Computed values

Formula, Space group, Case, Method, Remark, Result
Sn₂C₃Si₃, #160, -, revTPSS, -, density of states within about 0.2 eV of the Fermi level 0.219 states/eV per atom
VB, Pnma, -, LDA, -, density of states within about 0.2 eV of the Fermi level 0.275 states/eV per atom
SrLa₂Cu, #99, using the SrLa₂Ag cell parameters, r2SCAN, -, "density of states within about 0.2 eV of the Fermi level 1.207 states/eV per atom; mean Fermi velocity 2.525 10⁵ m/s; Drude plasma energy (mean over directions) 2.945 eV; Drude plasma energy (in the basal plane) 3.189 eV; Drude plasma energy (along c) 2.384 eV; resistivity times mean free path, ρλ (mean over directions) 19.78 10⁻¹⁶ Ω m²"
HfIn, #129, -, r2SCAN, -, "density of states within about 0.2 eV of the Fermi level 0.640 states/eV per atom; mean Fermi velocity 4.410 10⁵ m/s; Drude plasma energy (mean over directions) 4.808 eV; Drude plasma energy (in the basal plane) 5.330 eV; resistivity times mean free path, ρλ (mean over directions) 13.21 10⁻¹⁶ Ω m²; resistivity times mean free path, ρλ (in the basal plane) 10.68 10⁻¹⁶ Ω m²"
TiNbSiGe, #25, -, PBEsol, -, "density of states within about 0.2 eV of the Fermi level 0.598 states/eV per atom; mean Fermi velocity 4.599 10⁵ m/s; Drude plasma energy (mean over directions) 5.498 eV; resistivity times mean free path, ρλ (mean over directions) 10.06 10⁻¹⁶ Ω m²"
BaPdCdGa, #160, +1% axial strain in the [0001] direction, r²SCAN+SOC, -, "density of states within about 0.2 eV of the Fermi level 0.570 states/eV per atom; mean Fermi velocity 5.137 10⁵ m/s; energy relative to the unstrained cell 0.253 meV/atom; uniaxial stress, positive in tension 0.370 GPa"
RuPt, #51, -, r2SCAN, -, "density of states within about 0.2 eV of the Fermi level 1.511 states/eV per atom; mean Fermi velocity 3.148 10⁵ m/s; Drude plasma energy (mean over directions) 6.190 eV; resistivity times mean free path, ρλ (mean over directions) 5.483 10⁻¹⁶ Ω m²"
ZrPtGeSi, #31, -, HSE12s, -, density of states within about 0.2 eV of the Fermi level 0.232 states/eV per atom
RbCO3, R-3c, -, r2SCAN, "doubtful: the average over energy may be far from the value at the Fermi level itself, and can even change the other way", density of states within about 0.2 eV of the Fermi level 1.104 states/eV per atom
PdAg3, Pm-3m, -, PBEsol, doubtful, density of states within about 0.2 eV of the Fermi level 0.277 states/eV per atom
MgLaPd₂Ge, #119, -, HSE06, -, density of states within about 0.2 eV of the Fermi level 0.504 states/eV per atom
Ta2CoAl3, R-3m, at 5 GPa, LDA, -, density of states within about 0.2 eV of the Fermi level 0.750 states/eV per atom
BaY₂Se₃, #164, -, HSE06, -, density of states within about 0.2 eV of the Fermi level 0.343 states/eV per atom
Pd₂Tl₃, #164, "(101̄0) biaxial strain, ε = -2.4%", PBEsol, -, "density of states within about 0.2 eV of the Fermi level 0.278 states/eV per atom; energy relative to the unstrained cell 9.921 meV/atom; mean in-plane stress, positive in tension -2.966 GPa"
MoNi5, Cmmm, -, PBEsol, -, density of states within about 0.2 eV of the Fermi level 0.909 states/eV per atom; shear modulus (Hill average) 106.9 GPa; Young's modulus (Hill average) 279.8 GPa; Poisson's ratio (Hill average) 0.309; longitudinal speed of sound in a polycrystal 6.312 km/s; transverse speed of sound in a polycrystal 3.318 km/s
NaGa4, I4/mmm, -, PBEsol, -, "density of states within about 0.2 eV of the Fermi level 0.213 states/eV per atom; Drude plasma energy (mean over directions) 5.558 eV; Drude plasma energy (in the basal plane) 6.452 eV; Drude plasma energy (along c) 3.070 eV; resistivity times mean free path, ρλ (mean over directions) 17.88 10⁻¹⁶ Ω m²; resistivity times mean free path, ρλ (in the basal plane) 13.46 10⁻¹⁶ Ω m²"
Al₃BN₂P₂, #156, -, vdW-DF-cx, -, density of states within about 0.2 eV of the Fermi level 0.061 states/eV per atom
Mg₅TiSn₂, #21, -, LDA, -, density of states within about 0.2 eV of the Fermi level 0.653 states/eV per atom; spin polarisation near the Fermi level -2.07 %; largest spin moment on one atom 0.428 μB
TiAg₂In, #99, -, MS1, -, density of states within about 0.2 eV of the Fermi level 0.650 states/eV per atom; mean Fermi velocity 3.899 10⁵ m/s
AgZn₂, #164, using the PtZn₂ cell parameters, r2SCAN, -, density of states within about 0.2 eV of the Fermi level 0.244 states/eV per atom; mean Fermi velocity 12.14 10⁵ m/s
TaZr₃Ga₂, #42, -, r2SCAN, "doubtful: the average over energy may be far from the value at the Fermi level itself, and can even change the other way", density of states within about 0.2 eV of the Fermi level 0.686 states/eV per atom
Ir₂GeSb, #26, -, TPSS, -, density of states within about 0.2 eV of the Fermi level 0.158 states/eV per atom
Ti3NbN4, Pmm2, -, PBEsol, -, density of states within about 0.2 eV of the Fermi level 0.672 states/eV per atom; spin polarisation near the Fermi level 4.60 %; shear modulus (Hill average) 178.2 GPa; Young's modulus (Hill average) 442.4 GPa; largest spin moment on one atom 0.331 μB; Poisson's ratio (Hill average) 0.241
Ta₄C₂PS, #187, -, SOGGA11, -, density of states within about 0.2 eV of the Fermi level 0.373 states/eV per atom
PtIrGe₂, #26, -, r2SCAN, -, density of states within about 0.2 eV of the Fermi level 0.143 states/eV per atom
MgCdInBi, #47, -0.8% axial strain in the [001] direction, PBEsol, -, "density of states within about 0.2 eV of the Fermi level 0.418 states/eV per atom; mean Fermi velocity 9.317 10⁵ m/s; energy relative to the unstrained cell 0.252 meV/atom; uniaxial stress, positive in tension -0.354 GPa"
MgScCu2, P63/mmc, -, HSE06, -, density of states within about 0.2 eV of the Fermi level 0.515 states/eV per atom
Ir₃ZnGa₂, #123, -, r2SCAN, -, "density of states within about 0.2 eV of the Fermi level 0.172 states/eV per atom; Drude plasma energy (mean over directions) 5.918 eV; Drude plasma energy (in the basal plane) 6.046 eV; Drude plasma energy (along c) 5.652 eV; resistivity times mean free path, ρλ (mean over directions) 15.07 10⁻¹⁶ Ω m²; resistivity times mean free path, ρλ (in the basal plane) 14.28 10⁻¹⁶ Ω m²"
PtLi₃, #47, -, LDA, -, density of states within about 0.2 eV of the Fermi level 0.318 states/eV per atom; mean Fermi velocity 6.597 10⁵ m/s
Y₂ZnIn, #225, -, PBEsol, -, density of states within about 0.2 eV of the Fermi level 0.735 states/eV per atom; mean Fermi velocity 3.113 10⁵ m/s
TaWS₃Te, #156, "+3% [11̄00] uniaxial strain, lateral dimensions fixed", AM05, -, density of states within about 0.2 eV of the Fermi level 0.441 states/eV per atom
L12 TiPd₃, -, "(001) biaxial strain, ε = +2%", HSEsol, -, "density of states within about 0.2 eV of the Fermi level 0.277 states/eV per atom; mean Fermi velocity 3.310 10⁵ m/s; energy relative to the unstrained cell 9.933 meV/atom; mean in-plane stress, positive in tension 5.390 GPa"